Task: estimate the r²SCAN+rVV10 result for Cs2W3O8F4 (space group C2, No. 5).
Answer: modulus of rigidity (G) 22 GPa and elastic modulus (E) 52 GPa

Q: What does r²SCAN, against HSE06's band edges give for interstitial H in Cu3Hg3Be3Al2BTe12 (space group I-4)?
A: The H⁺ interstitial formation energy at the valence band edge is 1.44 eV.

Q: What does r2SCAN give for the (201) facet of Sc3Hf2N4 (space group C2/m, No. 12)?
A: The surface energy is 2.0 J m⁻².

Q: What does r2SCAN give for the (001) facet of WCoSi (space group Ama2, No. 40) (no spin)?
A: The surface energy is 2.9 J m⁻².

Q: What does HSE06, as a correction to r²SCAN give for the (100) facet of GdTaO4 (space group P21/c, No. 14) (remark: about 1.4 eV more on a face of like energy)?
A: The depth of the HSE06 conduction band minimum below the vacuum level is 1.32 eV and the HSE06-calculated ionization energy (IE) is 6.60 eV.

Task: estimate the r2SCAN result for Sc2Os (space group I4/mmm, No. 139).
Answer: heat of formation -0.4 eV per atom

Task: estimate the r²SCAN+rVV10 result for La3AsTe3 (space group I4132, No. 214).
Answer: modulus of rigidity (G) 22 GPa and elastic modulus (E) 55 GPa

Q: What does r²SCAN+rVV10 give for the (001) facet of Ba2BeS2F2 (space group Ibam, No. 72) (atoms: as cut)?
A: The depth of the valence band maximum below the vacuum level in semilocal DFT is 5.79 eV and the χ (semilocal DFT) is 1.95 eV.

Task: estimate the r²SCAN+rVV10 result for Rb3LiHf11Te24 (space group P-1, No. 2).
Answer: atomic volume 34 A^3/atom

Task: estimate the LDA result for the point defect Vac_O[0] in Mg2AlNbO6 (space group R3, No. 146) (O-rich).
Answer: E_f 6.7 eV

Q: What does r2SCAN give for BiGaWO6 (space group P31c, No. 159)?
A: The atomic volume is 13 A^3/atom.

Task: estimate the r²SCAN, against HSE06's band edges result for the point defect H_i in BaYCuSe3 (space group Pnma, No. 62).
Answer: donor ionization energy ΔE_D from the conduction band edge 0.67 eV, distance of the deepest charge transition level from the closer band edge 0.67 eV and energy of the defect's acceptor level (E_VBM = 0) 0.96 eV

Q: What does r²SCAN+D4 give for GaTe (space group Cmc21, No. 36)?
A: The sliding barrier ΔE_slide is 1.08 meV/Å².

Q: What does r2SCAN give for Sr2RuTaO6 (space group P21/c, No. 14)?
A: The computed E_g^dir is 0.26 eV.

Task: estimate the r2SCAN result for Na4Ga3Ge3O12(OH) (space group Cc, No. 9).
Answer: bulk modulus K 54 GPa

Task: estimate the r2SCAN result for BaCu2As2 (space group I4/mmm, No. 139).
Answer: computed E_gap 0.0 eV

Task: estimate the r2SCAN result for the (01-18) facet of Ti2Mo4CoAl (space group R-3m, No. 166).
Answer: surface energy 2.5 J m⁻²

Q: What does r2SCAN give for TiRh6Be5 (space group Cmmm, No. 65)?
A: The bulk modulus K is 223 GPa.

Q: What does r2SCAN give for the (10-11) facet of TaCu3Po3Se (space group R3m, No. 160)?
A: The surface energy is 0.4 J m⁻².

Q: What does RPBE give for the (0001) surface of FeNi2 (space group P-3m1) (slab: large)?
A: The E_ads(O) from RPBE is 0.56 eV.

Q: What does r²SCAN+rVV10 give for the (100) surface of Ba4CaTeO8 (space group Cmmm) (remark: the crystal distorts in a learned potential)?
A: The depth of the valence band maximum below the vacuum level in semilocal DFT is 3.76 eV and the χ (semilocal DFT) is 0.60 eV.

Task: estimate the r²SCAN+rVV10 result for Pt2SnBi (space group Pmmn, No. 59).
Answer: modulus of rigidity (G) 38 GPa and elastic modulus (E) 103 GPa

Task: estimate the r2SCAN result for Ca3YO3N (space group I-42m, No. 121).
Answer: mass density 3.96 g cm⁻³, formation energy ΔE_cp relative to the most competing phases 79 meV/atom and atomization energy per atom 5.79 eV per atom

Q: What does r²SCAN+rVV10 give for Na2Hf(BO3)2 (space group R-3, No. 148)?
A: The computed E_gap is 5.5 eV.

Task: estimate the r2SCAN result for LaYTeO6 (space group P321, No. 150).
Answer: bulk modulus K 105 GPa

Q: What does r2SCAN give for NiSiO3 (space group P21/c, No. 14)?
A: The heat of formation is -2.3 eV per atom.

Task: estimate the r²SCANh result for the point defect Vac_Cd[0] in Cs4Cd6OS7 (space group P1, No. 1) (Cd-rich).
Answer: E_f 2.9 eV

Q: What does r2SCAN give for the (131) facet of LiSrAl2N3 (space group C2/m, No. 12) (remark: about 0.5 eV less on a face of like energy)?
A: The χ (semilocal DFT) is 0.16 eV and the depth of the valence band maximum below the vacuum level in semilocal DFT is 3.73 eV.

Task: estimate the r2SCAN result for PbHf(BO3)2 (space group R-3, No. 148).
Answer: modulus of rigidity (G) 50 GPa and elastic modulus (E) 130 GPa

Q: What does r²SCAN+rVV10 give for B2AsPS6 (space group R3, No. 146)?
A: The heat of formation is -0.3 eV per atom.

Task: estimate the r2SCAN result for Sc2Ti3B2C4 (space group P63/mmc, No. 194).
Answer: bulk modulus K 211 GPa

Q: What does r2SCAN give for rhombohedral K2Sn2O3?
A: The mass density is 4.05 g cm⁻³, the formation energy ΔE_cp relative to the most competing phases is 6 meV/atom and the atomization energy per atom is 3.95 eV per atom.
Experimentally, K2Sn2O3 (R-3m) has a density of 3.98 g/cm³ (rhombohedral).